Relaxed structures from a DFT study of these cases:
- a 2-atom Re cluster on Si(111), with one CH3 on each top Si atom
- a single Re adatom on Si(111), with one CH3 on each top Si atom
- a 3-atom Re cluster on Si(111), with one CH3 on each top Si atom
- a 4-atom Re cluster on Si(111), with one CH3 on each top Si atom
- a 5-atom Re cluster on Si(111), with one CH3 on each top Si atom
- a 6-atom Re cluster on Si(111), with one CH3 on each top Si atom

They can include metastable forms and reference structures, such as a clean host or a free molecule. Learned potentials proposed many of the starting structures, and made any amorphous part.

A slab (C9H36ReSi54, net moment 5 μB), relaxed in r2SCAN+rVV10 with the first 27 atoms held:
100
Lattice="11.531 0 0 -5.7655 9.9861 0 0 0 29.4" pbc="T T F"
H 1.919 1.111 2
H 5.762 1.111 2
H 9.606 1.111 2
H -0.003 4.44 2
H 3.841 4.44 2
H 7.684 4.44 2
H -1.925 7.769 2
H 1.919 7.769 2
H 5.762 7.769 2
Si 1.919 1.111 3.496
Si 5.762 1.111 3.496
Si 9.606 1.111 3.496
Si -0.003 4.44 3.496
Si 3.841 4.44 3.496
Si 7.684 4.44 3.496
Si -1.925 7.769 3.496
Si 1.919 7.769 3.496
Si 5.762 7.769 3.496
Si 3.841 0.002 4.28
Si 7.684 0.002 4.28
Si 11.528 0.002 4.28
Si 1.919 3.33 4.28
Si 5.762 3.33 4.28
Si 9.606 3.33 4.28
Si -0.003 6.659 4.28
Si 3.841 6.659 4.28
Si 7.684 6.659 4.28
Si 3.84 0.001 6.628
Si 7.683 0.002 6.629
Si 11.527 0.002 6.629
Si 1.918 3.331 6.628
Si 5.762 3.331 6.628
Si 9.605 3.331 6.628
Si -0.004 6.659 6.628
Si 3.84 6.659 6.629
Si 7.684 6.659 6.628
Si -0.004 2.221 7.412
Si 3.84 2.221 7.41
Si 7.684 2.221 7.412
Si -1.926 5.55 7.414
Si 1.918 5.55 7.411
Si 5.762 5.55 7.412
Si -3.848 8.878 7.412
Si -0.004 8.878 7.412
Si 3.84 8.879 7.412
Si -0.006 2.223 9.761
Si 3.839 2.222 9.759
Si 7.684 2.223 9.761
Si -1.926 5.551 9.765
Si 1.916 5.551 9.761
Si 5.762 5.551 9.761
Si -3.848 8.878 9.761
Si -0.004 8.878 9.761
Si 3.839 8.879 9.762
Si 1.916 1.112 10.545
Si 5.762 1.112 10.545
Si 3.839 4.442 10.545
Si 9.605 1.112 10.552
Si -0.004 4.441 10.553
Si 7.682 4.441 10.553
Si -1.926 7.77 10.553
Si 1.917 7.77 10.552
Si 5.761 7.77 10.551
C 1.919 1.114 12.451
C 5.758 1.111 12.451
C 9.604 1.111 12.457
C -0.003 4.44 12.459
C 3.839 4.437 12.451
C 7.679 4.439 12.459
C -1.929 7.771 12.459
C 1.916 7.768 12.457
C 5.76 7.769 12.457
H 2.537 0.304 12.844
H 6.37 0.3 12.849
H 10.223 0.302 12.847
H 4.743 0.982 12.835
H 8.594 0.98 12.848
H 2.318 2.056 12.836
H 6.148 2.051 12.845
H 9.996 2.052 12.848
H 4.45 3.616 12.835
H 8.297 3.629 12.85
H -1.014 4.309 12.849
H 2.828 4.312 12.843
H 6.668 4.307 12.849
H 0.388 5.38 12.85
H 2.528 6.954 12.848
H 6.38 6.96 12.848
H 0.904 7.644 12.847
H 4.749 7.635 12.847
H -2.942 7.651 12.848
H 2.313 8.706 12.85
H 6.149 8.71 12.849
H 0.911 0.991 12.851
H 0.615 3.63 12.851
H 4.242 5.368 12.852
H 8.07 5.379 12.852
H -1.32 6.955 12.851
H -1.529 8.708 12.852
Re 3.845 2.231 15.744

A slab (C9H36ReSi54, net moment 5 μB), relaxed in r2SCAN+rVV10 with the first 27 atoms held:
100
Lattice="11.531 0 0 -5.7655 9.9861 0 0 0 29.4" pbc="T T F"
H 1.919 1.111 2
H 5.762 1.111 2
H 9.606 1.111 2
H -0.003 4.44 2
H 3.841 4.44 2
H 7.684 4.44 2
H -1.925 7.769 2
H 1.919 7.769 2
H 5.762 7.769 2
Si 1.919 1.111 3.496
Si 5.762 1.111 3.496
Si 9.606 1.111 3.496
Si -0.003 4.44 3.496
Si 3.841 4.44 3.496
Si 7.684 4.44 3.496
Si -1.925 7.769 3.496
Si 1.919 7.769 3.496
Si 5.762 7.769 3.496
Si 3.841 0.002 4.28
Si 7.684 0.002 4.28
Si 11.528 0.002 4.28
Si 1.919 3.33 4.28
Si 5.762 3.33 4.28
Si 9.606 3.33 4.28
Si -0.003 6.659 4.28
Si 3.841 6.659 4.28
Si 7.684 6.659 4.28
Si 3.84 0.002 6.628
Si 7.683 0.002 6.629
Si 11.527 0.002 6.628
Si 1.918 3.33 6.628
Si 5.762 3.33 6.628
Si 9.605 3.33 6.628
Si -0.004 6.66 6.628
Si 3.84 6.66 6.628
Si 7.684 6.659 6.628
Si -0.005 2.221 7.411
Si 3.84 2.221 7.411
Si 7.683 2.221 7.413
Si -1.926 5.55 7.412
Si 1.918 5.55 7.411
Si 5.762 5.55 7.412
Si -3.848 8.878 7.411
Si -0.004 8.879 7.413
Si 3.839 8.879 7.413
Si -0.005 2.221 9.76
Si 3.84 2.221 9.76
Si 7.683 2.221 9.763
Si -1.927 5.551 9.761
Si 1.918 5.552 9.76
Si 5.763 5.551 9.761
Si -3.848 8.877 9.761
Si -0.004 8.879 9.763
Si 3.839 8.879 9.763
Si 1.917 1.111 10.545
Si -0.005 4.441 10.545
Si 3.84 4.441 10.545
Si 5.76 1.112 10.553
Si 9.605 1.112 10.553
Si 7.683 4.441 10.552
Si -1.926 7.77 10.552
Si 1.917 7.769 10.553
Si 5.76 7.77 10.551
C 1.915 1.115 12.452
C 5.756 1.114 12.459
C 9.605 1.111 12.459
C -0.002 4.438 12.452
C 3.835 4.439 12.451
C 7.683 4.44 12.457
C -1.928 7.77 12.457
C 1.913 7.767 12.459
C 5.76 7.769 12.457
H 10.212 0.292 12.849
H 0.903 1.006 12.845
H 4.744 0.993 12.848
H 8.593 0.993 12.849
H 2.324 2.053 12.835
H 6.157 2.05 12.85
H 0.617 3.623 12.835
H 4.449 3.628 12.846
H 8.302 3.629 12.847
H -1.01 4.306 12.849
H 2.82 4.307 12.834
H 6.673 4.309 12.848
H 0.396 5.374 12.847
H 4.222 5.379 12.85
H 8.076 5.379 12.849
H -1.311 6.959 12.849
H 6.378 6.959 12.848
H -2.939 7.64 12.847
H 0.9 7.648 12.846
H 4.749 7.637 12.847
H -1.536 8.71 12.849
H 6.15 8.709 12.849
H 2.522 0.3 12.851
H 6.366 0.298 12.852
H 10.01 2.045 12.852
H 2.52 6.949 12.851
H 2.316 8.702 12.852
Re 1.942 3.317 15.794

A slab (C9H36ReSi54, net moment 1 μB), relaxed in r2SCAN+rVV10 with the first 27 atoms held:
100
Lattice="11.531 0 0 -5.7655 9.9861 0 0 0 29.4" pbc="T T F"
H 1.919 1.111 2
H 5.762 1.111 2
H 9.606 1.111 2
H -0.003 4.44 2
H 3.841 4.44 2
H 7.684 4.44 2
H -1.925 7.769 2
H 1.919 7.769 2
H 5.762 7.769 2
Si 1.919 1.111 3.496
Si 5.762 1.111 3.496
Si 9.606 1.111 3.496
Si -0.003 4.44 3.496
Si 3.841 4.44 3.496
Si 7.684 4.44 3.496
Si -1.925 7.769 3.496
Si 1.919 7.769 3.496
Si 5.762 7.769 3.496
Si 3.841 0.002 4.28
Si 7.684 0.002 4.28
Si 11.528 0.002 4.28
Si 1.919 3.33 4.28
Si 5.762 3.33 4.28
Si 9.606 3.33 4.28
Si -0.003 6.659 4.28
Si 3.841 6.659 4.28
Si 7.684 6.659 4.28
Si 3.839 0.007 6.633
Si 7.682 0.001 6.626
Si 1.921 3.329 6.627
Si 5.755 3.329 6.632
Si 9.603 3.325 6.629
Si -3.837 6.665 6.63
Si 0 6.66 6.627
Si 3.846 6.658 6.622
Si 5.766 9.981 6.627
Si 0 2.214 7.401
Si 3.832 2.221 7.439
Si 7.676 2.22 7.409
Si -1.919 5.544 7.408
Si 1.925 5.551 7.399
Si 5.772 5.553 7.399
Si -3.843 8.884 7.43
Si -0.005 8.88 7.41
Si 3.839 8.875 7.401
Si 1.93 5.558 9.743
Si 5.774 5.557 9.741
Si 3.838 8.872 9.745
Si -0.01 2.209 9.752
Si 3.813 2.232 9.806
Si 7.655 2.221 9.757
Si -1.926 5.545 9.756
Si -3.845 8.891 9.788
Si -0.008 8.882 9.758
Si 9.584 1.108 10.51
Si 0.012 4.435 10.509
Si 7.685 4.439 10.546
Si 3.854 4.466 10.55
Si -1.921 7.761 10.544
Si 1.914 7.772 10.542
Si 5.76 7.771 10.547
Si 5.738 1.108 10.568
Si 1.89 1.104 10.659
C 9.616 1.087 12.407
C 0.124 4.396 12.41
C 7.712 4.447 12.45
C 3.953 4.567 12.446
C -1.893 7.717 12.445
C 1.921 7.747 12.447
C 5.754 7.788 12.449
C 5.749 1.092 12.469
H 0.981 3.775 12.729
H 4.445 5.491 12.749
H 10.37 0.386 12.784
H 8.654 0.781 12.825
H 4.728 0.994 12.849
H 9.846 2.07 12.816
H 4.528 3.729 12.843
H 8.369 3.663 12.83
H 0.343 5.38 12.83
H 8.077 5.402 12.829
H -1.276 6.892 12.806
H 2.534 6.927 12.824
H -2.902 7.583 12.836
H 0.91 7.621 12.839
H -1.497 8.65 12.845
H 6.195 8.719 12.817
H 6.339 0.259 12.854
H 6.171 2.016 12.869
H -0.774 4.014 12.894
H 6.717 4.278 12.863
H 2.971 4.539 12.916
H 6.343 6.963 12.854
H 4.742 7.714 12.851
H 2.322 8.676 12.853
Re 1.51 1.517 13.112
H 2.769 2.416 13.597
C 2.181 0.183 13.943
H 0.247 1.836 14.177
H -3.127 9.357 14.491

A slab (C9H36ReSi54, net moment 5 μB), relaxed in PBEsol with the first 27 atoms held:
100
Lattice="11.531 0 0 -5.7655 9.9861 0 0 0 29.4" pbc="T T F"
H 1.919 1.111 2
H 5.762 1.111 2
H 9.606 1.111 2
H -0.003 4.44 2
H 3.841 4.44 2
H 7.684 4.44 2
H -1.925 7.769 2
H 1.919 7.769 2
H 5.762 7.769 2
Si 1.919 1.111 3.496
Si 5.762 1.111 3.496
Si 9.606 1.111 3.496
Si -0.003 4.44 3.496
Si 3.841 4.44 3.496
Si 7.684 4.44 3.496
Si -1.925 7.769 3.496
Si 1.919 7.769 3.496
Si 5.762 7.769 3.496
Si 3.841 0.002 4.28
Si 7.684 0.002 4.28
Si 11.528 0.002 4.28
Si 1.919 3.33 4.28
Si 5.762 3.33 4.28
Si 9.606 3.33 4.28
Si -0.003 6.659 4.28
Si 3.841 6.659 4.28
Si 7.684 6.659 4.28
Si 3.84 0.001 6.625
Si 7.683 0.002 6.625
Si 11.527 0.002 6.625
Si 1.918 3.331 6.625
Si 5.762 3.331 6.625
Si 9.605 3.331 6.625
Si -0.004 6.659 6.625
Si 3.84 6.659 6.625
Si 7.684 6.659 6.625
Si -0.004 2.221 7.406
Si 3.84 2.221 7.404
Si 7.684 2.221 7.405
Si -1.926 5.55 7.408
Si 1.918 5.55 7.405
Si 5.762 5.55 7.405
Si -3.848 8.878 7.405
Si -0.004 8.878 7.405
Si 3.84 8.879 7.406
Si -0.006 2.223 9.753
Si 3.839 2.222 9.75
Si 7.684 2.223 9.753
Si -1.926 5.551 9.756
Si 1.916 5.551 9.752
Si 5.762 5.551 9.753
Si -3.848 8.878 9.753
Si -0.004 8.878 9.753
Si 3.839 8.879 9.754
Si 1.916 1.112 10.535
Si 5.762 1.112 10.535
Si 9.605 1.112 10.541
Si -0.004 4.441 10.543
Si 3.839 4.442 10.535
Si 7.682 4.441 10.543
Si -1.926 7.77 10.543
Si 1.917 7.77 10.541
Si 5.761 7.77 10.541
C 1.919 1.114 12.441
C 5.758 1.111 12.44
C 9.604 1.111 12.446
C -0.003 4.44 12.448
C 3.839 4.437 12.441
C 7.679 4.439 12.448
C -1.929 7.771 12.449
C 1.916 7.768 12.447
C 5.76 7.769 12.446
H 2.575 0.321 12.835
H 6.408 0.317 12.84
H 10.261 0.318 12.838
H 0.906 0.95 12.842
H 4.739 0.941 12.826
H 8.59 0.939 12.839
H 2.285 2.08 12.827
H 6.115 2.076 12.836
H 9.963 2.076 12.839
H 0.653 3.647 12.842
H 4.488 3.633 12.826
H 8.335 3.645 12.841
H -1.019 4.268 12.84
H 2.823 4.271 12.834
H 6.664 4.266 12.84
H 0.355 5.405 12.841
H 4.209 5.393 12.843
H 8.037 5.403 12.843
H -1.282 6.972 12.842
H 2.566 6.971 12.839
H 6.418 6.977 12.839
H -2.946 7.61 12.839
H 0.899 7.603 12.838
H 4.745 7.594 12.838
H -1.562 8.732 12.843
H 2.28 8.73 12.841
H 6.116 8.734 12.84
Re 3.845 2.231 15.735

A slab (C9H36ReSi54, net moment 5 μB), relaxed in rev-vdW-DF2 with the first 27 atoms held:
100
Lattice="11.531 0 0 -5.7655 9.9861 0 0 0 29.4" pbc="T T F"
H 1.919 1.111 2
H 5.762 1.111 2
H 9.606 1.111 2
H -0.003 4.44 2
H 3.841 4.44 2
H 7.684 4.44 2
H -1.925 7.769 2
H 1.919 7.769 2
H 5.762 7.769 2
Si 1.919 1.111 3.496
Si 5.762 1.111 3.496
Si 9.606 1.111 3.496
Si -0.003 4.44 3.496
Si 3.841 4.44 3.496
Si 7.684 4.44 3.496
Si -1.925 7.769 3.496
Si 1.919 7.769 3.496
Si 5.762 7.769 3.496
Si 3.841 0.002 4.28
Si 7.684 0.002 4.28
Si 11.528 0.002 4.28
Si 1.919 3.33 4.28
Si 5.762 3.33 4.28
Si 9.606 3.33 4.28
Si -0.003 6.659 4.28
Si 3.841 6.659 4.28
Si 7.684 6.659 4.28
Si 3.84 0.001 6.636
Si 7.683 0.002 6.637
Si 11.527 0.002 6.637
Si 1.918 3.331 6.636
Si 5.762 3.331 6.636
Si 9.605 3.331 6.637
Si -0.004 6.659 6.636
Si 3.84 6.659 6.637
Si 7.684 6.659 6.636
Si -0.004 2.221 7.428
Si 3.84 2.221 7.426
Si 7.684 2.221 7.428
Si -1.926 5.55 7.43
Si 1.918 5.55 7.428
Si 5.762 5.55 7.428
Si -3.848 8.878 7.428
Si -0.004 8.878 7.428
Si 3.84 8.879 7.429
Si -0.006 2.223 9.785
Si 3.839 2.222 9.783
Si 7.684 2.223 9.785
Si -1.926 5.551 9.789
Si 1.916 5.551 9.785
Si 5.762 5.551 9.785
Si -3.848 8.878 9.785
Si -0.004 8.878 9.785
Si 3.839 8.879 9.786
Si 1.916 1.112 10.574
Si 5.762 1.112 10.574
Si 9.605 1.112 10.581
Si -0.004 4.441 10.582
Si 3.839 4.442 10.574
Si 7.682 4.441 10.582
Si -1.926 7.77 10.582
Si 1.917 7.77 10.581
Si 5.761 7.77 10.581
C 1.919 1.114 12.49
C 5.758 1.111 12.49
C 9.604 1.111 12.496
C -0.003 4.44 12.498
C 3.839 4.437 12.49
C 7.679 4.439 12.498
C -1.929 7.771 12.498
C 1.916 7.768 12.496
C 5.76 7.769 12.496
H 2.563 0.315 12.886
H 6.396 0.311 12.891
H 10.249 0.312 12.89
H 0.907 0.963 12.893
H 4.74 0.955 12.877
H 8.591 0.953 12.89
H 2.296 2.073 12.878
H 6.126 2.068 12.887
H 9.975 2.069 12.891
H 0.64 3.641 12.893
H 4.476 3.627 12.877
H 8.323 3.639 12.892
H -1.018 4.281 12.891
H 2.824 4.284 12.885
H 6.664 4.28 12.891
H 0.366 5.397 12.892
H 4.22 5.385 12.894
H 8.048 5.396 12.894
H -1.294 6.966 12.894
H 2.554 6.965 12.89
H 6.405 6.971 12.89
H -2.945 7.623 12.89
H 0.9 7.616 12.889
H 4.745 7.608 12.889
H -1.551 8.725 12.894
H 2.291 8.723 12.892
H 6.127 8.727 12.891
Re 3.845 2.231 15.786

A slab (C9H36Re2Si54, net moment 2 μB), relaxed in r2SCAN+rVV10 with the first 27 atoms held:
101
Lattice="11.531 0 0 -5.7655 9.9861 0 0 0 29.4" pbc="T T F"
H 1.919 1.111 2
H 5.762 1.111 2
H 9.606 1.111 2
H -0.003 4.44 2
H 3.841 4.44 2
H 7.684 4.44 2
H -1.925 7.769 2
H 1.919 7.769 2
H 5.762 7.769 2
Si 1.919 1.111 3.496
Si 5.762 1.111 3.496
Si 9.606 1.111 3.496
Si -0.003 4.44 3.496
Si 3.841 4.44 3.496
Si 7.684 4.44 3.496
Si -1.925 7.769 3.496
Si 1.919 7.769 3.496
Si 5.762 7.769 3.496
Si 3.841 0.002 4.28
Si 7.684 0.002 4.28
Si 11.528 0.002 4.28
Si 1.919 3.33 4.28
Si 5.762 3.33 4.28
Si 9.606 3.33 4.28
Si -0.003 6.659 4.28
Si 3.841 6.659 4.28
Si 7.684 6.659 4.28
Si 3.838 0.003 6.633
Si 7.681 0 6.632
Si 11.525 0.003 6.633
Si 1.916 3.332 6.633
Si 5.758 3.331 6.633
Si 9.605 3.331 6.633
Si -0.003 6.661 6.632
Si 3.836 6.663 6.631
Si 7.683 6.662 6.633
Si -0.007 2.223 7.427
Si 3.835 2.223 7.426
Si 7.679 2.221 7.419
Si -1.927 5.553 7.422
Si 1.916 5.552 7.425
Si 5.755 5.554 7.417
Si -3.852 8.881 7.427
Si -0.009 8.88 7.428
Si 3.836 8.882 7.428
Si -0.006 2.225 9.78
Si 3.835 2.225 9.779
Si 7.679 2.212 9.771
Si -1.916 5.561 9.774
Si 1.915 5.557 9.777
Si 5.745 5.564 9.768
Si -3.85 8.884 9.781
Si -0.008 8.881 9.782
Si 3.834 8.887 9.783
Si 7.675 4.447 10.512
Si 1.911 1.117 10.581
Si 5.752 1.115 10.578
Si 9.602 1.12 10.584
Si -0.004 4.443 10.578
Si 3.832 4.444 10.575
Si -1.933 7.776 10.585
Si 1.912 7.775 10.58
Si 5.756 7.78 10.579
C 7.645 4.444 12.434
C 1.905 1.111 12.485
C 5.746 1.107 12.483
C 9.583 1.121 12.488
C 0.01 4.439 12.48
C 3.839 4.442 12.481
C -1.946 7.759 12.489
C 1.9 7.767 12.485
C 5.743 7.776 12.483
H 8.284 3.62 12.798
H 6.627 4.305 12.804
H 8.04 5.404 12.801
H 2.503 0.286 12.875
H 6.362 0.296 12.873
H 10.194 0.308 12.884
H 0.891 1.004 12.873
H 4.733 0.975 12.868
H 8.569 0.99 12.87
H 2.318 2.041 12.881
H 6.136 2.043 12.888
H 9.97 2.057 12.898
H 0.634 3.627 12.86
H 4.453 3.627 12.868
H -0.989 4.305 12.9
H 2.829 4.314 12.874
H 0.405 5.378 12.871
H 4.234 5.381 12.874
H -1.367 6.923 12.886
H 2.513 6.954 12.876
H 6.358 6.969 12.886
H 0.887 7.638 12.868
H 4.73 7.647 12.867
H -2.962 7.669 12.878
H -1.52 8.681 12.891
H 2.292 8.705 12.882
H 6.133 8.716 12.877
Re 8.334 4.42 15.038
Re -1.493 4.405 16.204

A slab (C9H36Re2Si54), relaxed in r2SCAN+rVV10 with the first 27 atoms held:
101
Lattice="11.531 0 0 -5.7655 9.9861 0 0 0 29.4" pbc="T T F"
H 1.919 1.111 2
H 5.762 1.111 2
H 9.606 1.111 2
H -0.003 4.44 2
H 3.841 4.44 2
H 7.684 4.44 2
H -1.925 7.769 2
H 1.919 7.769 2
H 5.762 7.769 2
Si 1.919 1.111 3.496
Si 5.762 1.111 3.496
Si 9.606 1.111 3.496
Si -0.003 4.44 3.496
Si 3.841 4.44 3.496
Si 7.684 4.44 3.496
Si -1.925 7.769 3.496
Si 1.919 7.769 3.496
Si 5.762 7.769 3.496
Si 3.841 0.002 4.28
Si 7.684 0.002 4.28
Si 11.528 0.002 4.28
Si 1.919 3.33 4.28
Si 5.762 3.33 4.28
Si 9.606 3.33 4.28
Si -0.003 6.659 4.28
Si 3.841 6.659 4.28
Si 7.684 6.659 4.28
Si 3.838 0.004 6.632
Si 7.683 0.004 6.632
Si 11.524 0.001 6.631
Si 1.917 3.331 6.632
Si 5.76 3.332 6.632
Si 9.603 3.33 6.631
Si -0.005 6.661 6.631
Si 3.841 6.661 6.631
Si 7.68 6.66 6.631
Si -0.007 2.221 7.417
Si 3.837 2.224 7.422
Si 7.68 2.223 7.423
Si -1.93 5.551 7.415
Si 1.917 5.553 7.416
Si 5.759 5.551 7.423
Si -3.852 8.881 7.419
Si -0.006 8.882 7.418
Si 3.836 8.88 7.423
Si -0.009 2.215 9.768
Si 3.837 2.226 9.774
Si 7.679 2.226 9.775
Si -1.934 5.556 9.764
Si 1.921 5.557 9.767
Si 5.759 5.553 9.777
Si -3.858 8.886 9.77
Si -0.005 8.887 9.768
Si 3.835 8.881 9.777
Si -0.007 4.441 10.533
Si -1.933 7.779 10.547
Si 1.915 1.117 10.569
Si 5.756 1.117 10.57
Si 9.597 1.115 10.57
Si 3.835 4.444 10.571
Si 7.679 4.445 10.571
Si 1.909 7.774 10.57
Si 5.755 7.772 10.572
C -0.003 4.459 12.449
C 1.904 1.113 12.473
C 5.747 1.107 12.474
C 9.593 1.117 12.475
C 3.826 4.444 12.476
C 7.681 4.442 12.476
C -1.93 7.76 12.456
C 1.895 7.769 12.476
C 5.75 7.77 12.476
H -1.025 4.405 12.839
H 0.465 5.392 12.788
H -1.334 6.907 12.804
H 2.513 0.297 12.868
H 6.36 0.294 12.867
H 10.196 0.298 12.87
H 0.89 0.99 12.86
H 4.734 0.979 12.86
H 8.579 1.004 12.864
H 2.303 2.049 12.87
H 6.14 2.045 12.873
H 9.998 2.051 12.87
H 0.567 3.631 12.87
H 4.434 3.627 12.869
H 8.297 3.631 12.868
H 2.814 4.324 12.868
H 6.671 4.31 12.868
H 4.227 5.379 12.871
H 8.07 5.38 12.877
H 2.481 6.94 12.878
H 6.358 6.954 12.87
H -2.934 7.648 12.867
H 4.737 7.649 12.864
H 0.877 7.674 12.865
H -1.488 8.666 12.875
H 2.311 8.695 12.878
H 6.15 8.706 12.871
Re -0.53 5.977 15.193
Re -0.455 6.259 17.243

A slab (C9H36Re2Si54, net moment 2 μB), relaxed in r2SCAN+rVV10 with the first 27 atoms held:
101
Lattice="11.531 0 0 -5.7655 9.9861 0 0 0 29.4" pbc="T T F"
H 1.919 1.111 2
H 5.762 1.111 2
H 9.606 1.111 2
H -0.003 4.44 2
H 3.841 4.44 2
H 7.684 4.44 2
H -1.925 7.769 2
H 1.919 7.769 2
H 5.762 7.769 2
Si 1.919 1.111 3.496
Si 5.762 1.111 3.496
Si 9.606 1.111 3.496
Si -0.003 4.44 3.496
Si 3.841 4.44 3.496
Si 7.684 4.44 3.496
Si -1.925 7.769 3.496
Si 1.919 7.769 3.496
Si 5.762 7.769 3.496
Si 3.841 0.002 4.28
Si 7.684 0.002 4.28
Si 11.528 0.002 4.28
Si 1.919 3.33 4.28
Si 5.762 3.33 4.28
Si 9.606 3.33 4.28
Si -0.003 6.659 4.28
Si 3.841 6.659 4.28
Si 7.684 6.659 4.28
Si 7.684 0.001 6.627
Si 11.528 0.001 6.627
Si 1.918 3.329 6.627
Si 5.764 3.327 6.626
Si 9.606 3.33 6.627
Si -3.842 6.658 6.625
Si -0.005 6.66 6.626
Si 3.842 6.659 6.626
Si -1.925 9.985 6.626
Si -0.004 2.22 7.41
Si 3.841 2.218 7.406
Si 7.685 2.219 7.412
Si -1.922 5.547 7.415
Si 1.917 5.55 7.404
Si 5.767 5.549 7.401
Si -3.847 8.875 7.408
Si -0.002 8.878 7.414
Si 3.841 8.877 7.411
Si 5.778 5.553 9.747
Si -0.004 2.219 9.758
Si 3.841 2.207 9.753
Si 7.685 2.217 9.762
Si -1.918 5.548 9.766
Si 1.91 5.555 9.751
Si -3.843 8.873 9.755
Si -0.003 8.879 9.764
Si 3.842 8.878 9.76
Si 1.915 1.104 10.542
Si 3.845 4.441 10.489
Si 5.764 7.768 10.547
Si 5.764 1.111 10.558
Si 9.608 1.109 10.553
Si 0.003 4.433 10.558
Si 7.691 4.436 10.551
Si -1.922 7.767 10.555
Si 1.921 7.77 10.551
C 1.902 1.087 12.443
C 3.858 4.458 12.413
C 5.756 1.121 12.463
C 9.607 1.106 12.458
C 0.019 4.437 12.463
C 7.692 4.437 12.457
C -1.929 7.773 12.46
C 1.917 7.769 12.457
C 5.759 7.754 12.454
H 2.52 0.278 12.836
H 10.196 0.275 12.848
H 0.888 0.952 12.824
H 8.592 1.01 12.848
H 4.474 3.619 12.767
H 8.308 3.625 12.846
H 2.831 4.343 12.785
H 0.414 5.379 12.849
H 4.276 5.401 12.775
H 8.088 5.375 12.849
H 6.357 6.927 12.842
H -2.942 7.649 12.846
H 0.904 7.658 12.845
H 4.744 7.65 12.842
H 2.326 8.702 12.849
H 6.337 0.288 12.863
H 4.743 1.042 12.863
H 2.285 2.02 12.864
H 6.193 2.043 12.854
H 10.032 2.03 12.853
H 0.633 3.628 12.864
H -0.99 4.314 12.862
H 6.684 4.307 12.855
H 2.517 6.948 12.855
H -1.318 6.96 12.856
H -1.535 8.712 12.852
H 6.174 8.681 12.853
Re 3.728 3.914 15.135
Re 2.718 2.315 15.939

A slab (C9H36Re2Si54, net moment 2 μB), relaxed in r2SCAN+rVV10 with the first 27 atoms held:
101
Lattice="11.531 0 0 -5.7655 9.9861 0 0 0 29.4" pbc="T T F"
H 1.919 1.111 2
H 5.762 1.111 2
H 9.606 1.111 2
H -0.003 4.44 2
H 3.841 4.44 2
H 7.684 4.44 2
H -1.925 7.769 2
H 1.919 7.769 2
H 5.762 7.769 2
Si 1.919 1.111 3.496
Si 5.762 1.111 3.496
Si 9.606 1.111 3.496
Si -0.003 4.44 3.496
Si 3.841 4.44 3.496
Si 7.684 4.44 3.496
Si -1.925 7.769 3.496
Si 1.919 7.769 3.496
Si 5.762 7.769 3.496
Si 3.841 0.002 4.28
Si 7.684 0.002 4.28
Si 11.528 0.002 4.28
Si 1.919 3.33 4.28
Si 5.762 3.33 4.28
Si 9.606 3.33 4.28
Si -0.003 6.659 4.28
Si 3.841 6.659 4.28
Si 7.684 6.659 4.28
Si 3.843 0.008 6.625
Si 7.682 0.004 6.627
Si 11.527 0.004 6.627
Si 1.919 3.33 6.628
Si 5.763 3.328 6.627
Si 9.606 3.331 6.628
Si -0.003 6.66 6.628
Si 3.839 6.658 6.627
Si 7.685 6.659 6.627
Si -0.003 2.222 7.413
Si 3.84 2.224 7.417
Si 7.685 2.221 7.415
Si -1.925 5.55 7.411
Si 1.918 5.548 7.412
Si 5.762 5.547 7.404
Si -3.844 8.882 7.4
Si -0.005 8.88 7.408
Si 3.839 8.879 7.405
Si -3.834 8.887 9.747
Si -0.005 2.221 9.763
Si 3.842 2.228 9.768
Si 7.686 2.218 9.765
Si -1.924 5.548 9.761
Si 1.918 5.547 9.76
Si 5.762 5.534 9.751
Si -0.006 8.883 9.756
Si 3.83 8.884 9.753
Si -1.923 7.768 10.547
Si 1.912 7.767 10.54
Si 5.766 7.768 10.484
Si 1.919 1.116 10.551
Si 5.763 1.113 10.555
Si 9.608 1.111 10.559
Si -0.003 4.439 10.553
Si 3.837 4.447 10.565
Si 7.687 4.439 10.552
C 1.899 7.765 12.441
C 5.801 7.772 12.408
C 1.924 1.117 12.458
C 5.764 1.106 12.461
C 9.609 1.096 12.464
C -0.007 4.439 12.458
C 7.684 4.434 12.458
C 3.848 4.465 12.471
C -1.933 7.77 12.454
H 2.937 0.997 12.847
H 1.526 2.057 12.844
H -0.604 3.614 12.85
H 7.079 3.614 12.848
H 8.696 4.319 12.85
H -0.424 5.369 12.847
H -2.528 6.943 12.845
H 5.182 6.946 12.784
H 1.277 6.959 12.831
H -0.921 7.667 12.85
H 6.829 7.652 12.756
H -2.35 8.701 12.841
H 1.513 8.709 12.832
H 5.397 8.73 12.764
H 1.311 0.308 12.861
H 5.157 0.287 12.85
H 9.021 0.267 12.863
H 6.776 0.989 12.852
H 10.62 0.995 12.864
H 5.358 2.04 12.853
H 9.188 2.022 12.862
H 3.237 3.654 12.873
H 1.006 4.338 12.852
H 4.862 4.334 12.855
H 3.458 5.403 12.873
H 7.277 5.367 12.855
H 2.902 7.632 12.854
Re 5.263 7.903 15.102
Re 3.411 8.261 15.919
